First-principles data

2H-WSe2, Ti substituting for W, N↑ − N↓ equivalent to 0 μB at q = 0 and 1 μB at q = -1 by HISS (remark: the spin is unsure; the carrier changes its orbital on the way; such barriers missed their lab check, and real ones can be far lower) → ΔEb for h⁺ capture (Marcus), initial charge state -1 0.08 eV
alpha-quartz SiO2, B interstitial defect, N↑ − N↓ equivalent to 1 μB at q = +2 and 0 μB at q = +1, higher-lying local minimum at q = +2 by r2SCAN (remark: one charge is never the lowest (negative U); from an extrapolated curve; such barriers missed their lab check, and real ones can be far lower) → Eb (Marcus), electron capture, q = +2 2.15 eV, ΔEb for h⁺ capture (Marcus), initial charge state +1 0.29 eV
Si, substitutional Zn adjacent to a C interstitial defect, N↑ − N↓ equivalent to 1 μB at q = +1 and 0 μB at q = 0 by HSE06 (remark: it has rearranged away from the named sites; the same atoms are lower as another defect; such barriers missed their lab check, and real ones can be far lower) → Eb (Marcus), electron capture, q = +1 0.26 eV, classical barrier for hole capture at charge state 0 (configuration-coordinate diagram) 0.02 eV, ΔEb for h⁺ capture (Marcus), initial charge state 0 0.01 eV
β-Ga2O3, N substituting for O adjacent to an O vacancy defect, first O site 4-coordinate by Ga, mean 2.01 Å, second O site 3-coordinate by Ga, mean 1.87 Å, spin-only moments 1 μB (charge 0) and 0 μB (charge -1), charge 0 in a higher-lying local minimum by HSE06 (remark: one charge is never the lowest (negative U); the host also self-traps holes; such barriers missed their lab check, and real ones can be far lower) → ΔEb for h⁺ capture (Marcus), initial charge state -1 0.19 eV
4H-SiC [P63mc], F on C's site next to a vacancy of C, on the quasi-cubic site of C and the quasi-cubic site of C, net spin 0 μB at charge +1 and 1 μB at charge 0, in a metastable form at charge +1 by HSE06 (remark: one vibration describes it poorly; such barriers missed their lab check, and real ones can be far lower) → ΔEb for h⁺ capture (Marcus), initial charge state 0 0.91 eV
β-Si3N4 [P63/m], C on Si's site next to Ti on Si's site, net spin 0 μB at charge 0 and 1 μB at charge -1, in a metastable form at charge 0 by HSE06 (remark: such barriers missed their lab check, and real ones can be far lower) → Eb (Marcus), electron capture, q = 0 1.39 eV, classical barrier for hole capture at charge state -1 (configuration-coordinate diagram) 2.30 eV, ΔEb for h⁺ capture (Marcus), initial charge state -1 2.02 eV
bixbyite Y2O3, O self-interstitial, N↑ − N↓ equivalent to 1 μB at q = -1 and 0 μB at q = -2 by r2SCAN (remark: one charge is never the lowest (negative U); from an extrapolated curve; such barriers missed their lab check, and real ones can be far lower) → Eb (Marcus), electron capture, q = -1 1.29 eV
monoclinic HfO2, Hf vacancy defect adjacent to an O vacancy defect, O site, CN = 3 (Hf), d_avg = 2.08 Å, M = 1 μB (q = +1), 0 μB (q = 0) by r2SCAN (remark: from an extrapolated curve; such barriers missed their lab check, and real ones can be far lower) → Eb (Marcus), electron capture, q = +1 1.26 eV